reaction Ir(C2H4)2(Cp)* + O* → Ir(cyclo[CCHCHCHCH])(C2H4)2* + OH* on Ir(111)
functional: rev-vdW-DF2
remark: this method puts whole depositions too far uphill
reaction energy for separately adsorbed reactants and products: -2.45 eV

NH2/NH-terminated β-Si3N4(0001) (6.0 NH2 nm⁻², 6.0 NH nm⁻²), band of the antisymmetric C-H stretch of CH3 bonded to N (the 3rd highest in wavenumber of 3 such; 4 modes per cell) at the reacting site after the step N-H* + HfCp(NMe2)3 → N-Hf(C5H5)(NMe2)2* + HNMe2, slab model with a cell area of 1.5 nm²
functional: GGA-PBEsol
remark: not checked against measurements; the product may have lower forms; rough, from few k-points
infrared intensity per cell, sum of the two in-plane polarizations: 250 km/mol

a-InGaZnO4 at a low density of 5.24 g/cm³, O atom (bonded to 1 Ga and 3 Zn; 2.97 Å from the defect) at interstitial H (charge +1; as a hydroxyl; nearest metals Zn at 2.4 Å, In at 2.6 Å, Zn at 2.6 Å, Zn at 2.8 Å and In at 2.9 Å)
functional: r²SCAN
remark: not checked against measurements; a learned potential made the glass; without the cell's charged background, about 0.2 eV higher per unit of positive charge; with the core hole its sign may differ
initial-state ΔBE(O 1s) vs. the O mean in the defect-free film: 0.47 eV
change in the atom's initial-state O 1s binding energy on introducing the defect: 0.46 eV

elementary step SiH3CH2CHCH2* → CH2CHCH2* + SiH3* on Si-terminated PtSi(011) (b < a < c setting)
functional: optB88-vdW//rev-vdW-DF2
remark: the same calculation in rev-vdW-DF2 missed its lab check
transition-state energy relative to the adsorbed reactant: 1.03 eV
transition-state energy referenced to the vapor-phase reactant: -0.68 eV

aqueous-phase scission of the zirconium–oxygen bond in Zr(OH)3-OZr(OH)3 (a molecular model for ZrO2) by the H2PO4⁻ ion, 3 additional explicit water molecules, 1 M etchant, pathway in which the metal first binds the incoming group
functional: ωB97M-V/SMD//B3LYP-D4
remark: this method missed its lab check; the change with temperature is unreliable; the metal has fewer neighbors than in many solids, so may react far more easily than its film; the metal may hold too few waters; ωB97M-V's barriers on metals are below measured ones; forms with a further bridge, which can be much lower, were left out
free energy of activation ΔG_act (80 °C, max. rise from reactants or any prior minimum): 55.0 kJ/mol
common logarithm of the transition-state theory (TST) rate per bond per second in 1 molar etchant at 80 °C: 4.7
free energy of activation ΔG_act (160 °C, max. rise from reactants or any prior minimum): 56.7 kJ/mol
common logarithm of the transition-state theory (TST) rate per bond per second in 1 molar etchant at 160 °C: 6.1

monoclinic zirconia, carbon substitutional on oxygen, charge -1, spin 1/2, on the O site with 4 Zr at a mean 2.21 Å, about C1 symmetry, nucleus: Zr with 6 O at 2.05 to 2.31 Å and 1 C at 2.28 Å, 2.28 Å from the atom with the most spin
functional: HSE06
remark: this charge is never the stable one; the isotropic part is numerically unsure by about 3 MHz; the isotropic part lacks core polarization
⁹¹Zr Fermi contact term A_iso: -86.5 MHz

cyclo[C(CH2)CHCHCHCH]_ads → cyclo[C(CH2)CCHCHCH]_ads + H_ads at the Al/Sc-terminated Al3Sc(111) surface
functional: rev-vdW-DF2
remark: this method missed its lab check
transition-state energy relative to the adsorbed reactant: 1.52 eV
transition-state energy referenced to the vapor-phase reactant: -0.97 eV

a-InGaZnO (In:Ga:Zn = 2:1:2), O atom (bonded to 3 In; 3.11 Å from the defect) at interstitial H (charge -1; as H on metal; nearest metals In at 1.8 Å, Zn at 1.8 Å, In at 3.0 Å, Zn at 3.1 Å and Zn at 3.2 Å)
functional: LAK on r²SCAN geometries
remark: such values missed their lab check; a learned potential made the glass; usually not the lowest form at this charge
C_Q (e²qQ/h) of ¹⁷O: 3.38 MHz

aqueous [VCl2(H2O)4]⁺, octahedral, triplet
functional: ωB97M-V/SMD//B3LYP-D4 with no outer waters
V partial atomic charge (IAO): 1.39 e
⟨q_IAO⟩ of the Cl ligands: -0.60 e
mean q_IAO per H₂O ligand: 0.20 e
IAO charge on the most positive H: 0.451 e
V spin population: 1.96

clean TiSi2(001) with the C54 structure, reaction Si(nPr)(OMe)3 → Si(nPr)(OMe)2* + OMe* (Si(nPr)(OMe)3 = trimethoxy(propyl)silane), 1.57 nm² periodic slab model
functional: r²SCAN+rVV10
remark: the slab has a lower form
dTS(Si–O) of the bond cleaved in the reaction: 2.19 Å
lower bound on the imaginary frequency along the reaction coordinate at the transition state: 94 cm-1
ZPE correction to the transition-state energy, relative to the separated reactants: 0.00 eV

hydrogen–gold neutral-atom pair in isolation, most stable electronic state found, plus sign indicates excess positive charge on the Au side
functional: scalar-relativistic r²SCAN
electric dipole moment at an internuclear distance of 0.7 Å: 0.62 D
electric dipole moment at an internuclear distance of 0.8 Å: 0.70 D
electric dipole moment at an internuclear distance of 0.9 Å: 0.79 D
electric dipole moment at an internuclear distance of 1 Å: 0.89 D
electric dipole moment at an internuclear distance of 1.1 Å: 0.98 D
electric dipole moment at an internuclear distance of 1.2 Å: 1.05 D

porous organosilicate glass (SiCOH) with a CH3:Si ratio of 2:3 (Si27C18O45H54 model), one CH4 molecule, energetically preferred site in one glass model, centered 2.55 Å from the nearest atom of the unperturbed network, closest approach H–H at 2.34 Å, guest at rest
functional: r²SCAN+rVV10
remark: the glass is a bond-switching model
harmonic wavenumber ν̃ of the 13th highest guest mode in a rigid glass matrix: 120 cm-1
harmonic wavenumber ν̃ of the 14th highest guest mode in a rigid glass matrix: 70 cm-1

diffusion of the Al self-interstitial along the coincidence interface of Al3Sc(111) with N-terminated TiN(111), lattices matched 1:4 by surface cells, in-plane rotation 0°, TiN lattice strained to fit by -3.4% and -3.4%
functional: RPBE
remark: the same calculation in r2SCAN missed its lab check; an idealized interface
activation energy for migration along [10-1]: 0.12 eV
activation energy for migration along [-12-1]: 0.12 eV
lowest-direction migration energy relative to bulk: 0.06 eV
migration barrier in the easiest direction minus the bulk's, plus the segregation energy: -0.50 eV

amorphous In-Ga-Zn oxide (In:Ga:Zn = 2:3:1), In atom (bonded to 6 O; 3.90 Å from the defect) at interstitial H (charge -1; as H on metal; nearest metals In at 1.8 Å, In at 2.1 Å, Ga at 2.9 Å, In at 3.0 Å and Ga at 3.4 Å)
functional: LAK on r²SCAN geometries
remark: such values missed their lab check, which had only other elements; a learned potential made the glass; usually not the lowest form at this charge; the sign means little, as η is near 1
C_Q(¹¹⁵In): -229 MHz

hydroxylated (101) surface of α-cristobalite SiO2, 4.9 OH nm⁻², all single silanols, reaction O-SiH(NMe2)2* + H2O + H2O → O-SiH(NMe2)(OH)* + HNMe2 + H2O (co-reactant's ligand exchange; following O-H* + SiH(NMe2)3 → O-SiH(NMe2)2* + HNMe2; the grafted Si is bonded to one O of the surface), 1.63 nm² simulation cell
functional: ωB97M-V//r²SCAN+rVV10
remark: r2SCAN+rVV10 missed its lab check on barriers
activation barrier from the adsorbed state: 1.02 eV
apparent barrier referenced to separated reactants: -0.23 eV
backward barrier from the adsorbed products: 0.85 eV
effective energy barrier including the desorption step (largest climb from any state to any later state): 1.13 eV

gas-phase reaction SiCl3(CH2CH2CH3) + Si(OH)(CH3)(OSiH3)2 → Si(CH3)(OSiH3)2(OSiCl2(CH2CH2CH3)) + HCl, second reactant: a molecular model of a silanol beside a methyl; surface modeled: a low-k organosilicate
functional: PBE0-D3(BJ)//ωB97X-D3(BJ)
remark: not checked against measurements
molar reaction enthalpy ΔrH at T = 298 K: -41.7 kJ/mol